Simulation summary

| Compound | Space group | Method | Remark | Result |
|---|---|---|---|---|
| VCr2 | Fd-3m | r²SCAN | - | density of states within about 0.2 eV of the Fermi level 1.208 states/eV per atom |
| trigonal Cd3Zn3S2Se4 | P3m1, No. 156 | rev-vdW-DF2 | - | formation energy -0.6 eV/atom |
| PdNiSi4 | R-3m | PET-OMat-S (machine-learned potential) | doubtful: it relaxed to a cell whose proportions differ from the given one's by over 8% | formation energy -0.3 eV/atom |
| trigonal Hf2NbC3 | P-3m1, No. 164 | WC | - | density of states within about 0.2 eV of the Fermi level 0.270 states/eV per atom |
| trigonal CaMgPd2Al2 | P-3m1, No. 164 | MS2 | - | formation energy -0.6 eV/atom |
| monoclinic BaNbSbO6 | Cm, No. 8 | evGW0@r²SCAN | - | calculated band gap 5.4 eV |
| rhombohedral AcKSe2 | R-3m, No. 166 | GGA-PBEsol | - | static dielectric constant 12 |
| tetragonal Ga4SnSb2Te | I-42m, No. 121 | GGA-PBEsol | - | volume 29 Å³/atom |